{"compound": "near-interface O interstitial in SiO₂/Si(001)", "system": "0.4 Å into Si from interface 1, 2 Si bonds at q = +2, 2 Si bonds at q = -2", "method": "DFT-r2SCAN", "remark": "one site in one model; includes a wider rearrangement of the stack; its rebonding leaves an atom further out short of a bond; the defect moves or rebonds away from this site; its depth differs with its charge; the same calculation in HSE06 missed its lab check", "U_eff (q = 0) [eV]": 5.54}
{"compound": "a-La₂O₃/a-SiO₂ interface with a nearby oxygen vacancy", "system": "layer: amorphous La₂O₃, distance from interface 2: 2.9 Å, bonded atoms: 4 La", "method": "HISS", "remark": "one site in one model; includes a wider rearrangement of the stack; the carrier is trapped on other atoms nearby; not converged with the cell's size; a lower structure may be missing; the same calculation in HSE06 missed its lab check", "U_eff (q = +1) [eV]": 0.56}
{"compound": "near-interface O vacancy in a-SiO₂/β-Ga₂O₃(-201)", "system": "1.0 Å into the β-Ga2O3 from interface 1, at a site bonded to 3 Ga + 1 Si", "method": "DFT-r2SCAN", "remark": "one site in one model; not converged with the cell's size; the same calculation in HSE06 missed its lab check", "U_eff (q = +1) [eV]": -0.48}
{"compound": "N on O's site near the interface of amorphous SiO2 on amorphous InGaZnO4", "system": "1.3 Å into the amorphous InGaZnO4 from interface 1, at a site bonded to 1 Ga + 2 In", "method": "TASK", "remark": "one site in one model; includes a wider rearrangement of the stack; not converged with the cell's size; the same calculation in HSE06 missed its lab check", "U_eff (q = +2) [eV]": -0.39, "U_eff (q = +1) [eV]": -0.74}
{"compound": "S on O's site near the interface of amorphous HfO2 on monolayer MoS2", "system": "1.4 Å into the amorphous HfO2 from interface 2, at a site bonded to 3 Hf", "method": "HISS", "remark": "one site in one model; includes a wider rearrangement of the stack; not converged with the cell's size; an unsure charge correction; its depth differs with its charge; the same calculation in HSE06 missed its lab check", "U_eff (q = +5) [eV]": -0.49}
{"compound": "vacant Si site near the interface between a SiO₂ overlayer and Si₀.₇₅Ge₀.₂₅(110) constrained to the in-plane lattice of Si", "system": "Si₀.₇₅Ge₀.₂₅ side of interface 2, d = 6.5 Å, NN = 2 Ge + 2 Si", "method": "HISS", "remark": "one site in one model; the same calculation in HSE06 missed its lab check", "U_eff (q = +1) [eV]": 0.25, "U_eff (q = 0) [eV]": 0.78}
{"compound": "V_Si near the interface of SiO₂ on polar 4H-SiC surfaces (interface model 3)", "system": "interface 1: SiO₂ on the (0001) Si-polar face of 4H-SiC, site 5.8 Å into the 4H-SiC, 4 C neighbours", "method": "HISS", "remark": "one site in one model; the same calculation in HSE06 missed its lab check", "U_eff (q = -2) [eV]": 0.40, "U_eff (q = -3) [eV]": 0.69}
{"compound": "N on O's site near the interface of SiO2 on the polar faces of Al0.25Ga0.75N", "system": "2.2 Å into the amorphous SiO2 from interface 1, the metal face, (0001), of Al0.25Ga0.75N against SiO2, at a site bonded to 2 Si", "method": "DFT-r2SCAN", "remark": "one site in one model; includes a wider rearrangement of the stack; the same calculation in HSE06 missed its lab check", "U_eff (q = +1) [eV]": 0.04, "U_eff (q = 0) [eV]": 0.34, "U_eff (q = -1) [eV]": 3.65}
{"compound": "interstitial C near the interface of Al2O3 on 4H-SiC(0001)", "system": "1.0 Å into the amorphous Al2O3 from interface 1, the Si face, (0001), of 4H-SiC against Al2O3, bonded to 1 O + 1 Si at charge +2, bonded to 1 Al + 1 H + 1 O + 1 Si at charge -2", "method": "DFT-HSE06", "remark": "one site in one model; includes a wider rearrangement of the stack; the defect moves or rebonds away from this site; not converged with the cell's size; this method missed its lab check", "U_eff (q = -1) [eV]": 0.67}
{"compound": "an As vacancy near the interface of pseudomorphic Al0.25Ga0.75As on GaAs(001)", "system": "2.1 Å into the Al0.25Ga0.75As from interface 1, at a site bonded to 1 Al + 3 Ga", "method": "TASK", "remark": "one site in one model; the same calculation in HSE06 missed its lab check", "U_eff (q = +2) [eV]": -0.39, "U_eff (q = +1) [eV]": 1.09}
{"compound": "Ge vacancy defect near the (001) Ge/Al₂O₃ interface", "system": "site coordinated to 4 Ge in the Ge layer, 7.6 Å below its upper (001) interface with Al₂O₃ (interface 1)", "method": "DFT-r2SCAN", "remark": "one site in one model; includes a wider rearrangement of the stack; a nearby site is lower; a lower state of another sort isn't counted; not converged with the cell's size; the same calculation in HSE06 missed its lab check", "U_eff (q = -3) [eV]": 0.26}
{"compound": "a-ZrO₂/a-Al₂O₃ interface with a nearby oxygen vacancy", "system": "layer: amorphous ZrO₂, distance from interface 1: 2.0 Å, bonded atoms: 3 Zr", "method": "DFT-r2SCAN", "remark": "one site in one model; a nearby site is lower; a lower state of another sort isn't counted; not converged with the cell's size; the same calculation in HSE06 missed its lab check", "U_eff (q = 0) [eV]": 0.18}